compound	symmetry	case	method	remark	result
Al4TaHf	F-43m	V_Al^0 center, relative to the pure elements, supercell of 24 atoms	hybrid DFT (HSE06)	doubtful: it includes the strain energy of another functional's geometry	formation energy 0.3 eV
Ti3Hf2CN4 (110) surface	I4mm	8.7 Å slab	HSEsol	-	theoretical bandgap 0.0 eV